Simulation summary

At the rSCAN level, a (110)-oriented zinc-blende gallium phosphide surface (space group #216) (thickness t = 9.6 Å) shows a surface energy per unit area of 0.91 J/m2. Experiment gives the (110) surface of GaP (F-43m) a surface energy of 0.94 J/m² ((110) face, fracture energy, fracture experiments).